Calculations on atomic O adsorbed on Ru(0001) precovered with 3.9 CO per nm² (1.02 nm² cell) with rev-vdW-DF2 yield a shortest bond from adsorbate O to surface Ru of 1.98 Å.